{"compound": "OH-terminated α-cristobalite SiO2(101) with 4.9 single Si-OH groups per nm²", "system": "band of the Mo-O stretch of O bonded to Mo and Si (mixed with the Si-O stretch of O bonded to Mo and Si; bend of OH bonded to Si; one mode per cell) at the reacting site after the step O-H* + MoCl5 → O-MoCl4* + HCl, slab model with a cell area of 1.6 nm²", "method": "rev-vdW-DF2", "remark": "the product may have lower forms", "mean length of the stretching bonds [Å]": 1.803}